Simulation summary

According to DFT (PBEsol), hexagonal IrGa (P6_3/mmc) has a lowest ω_opt(Γ) (< 0 if imaginary) of 124.3 cm-1.